DFT results

- Mg3SbAs5 (Cc): DFT-PBEsol alloy formation enthalpy from the Cmce parent compounds MgSb<sub>2</sub> and MgAs<sub>2</sub> 13.13 meV/atom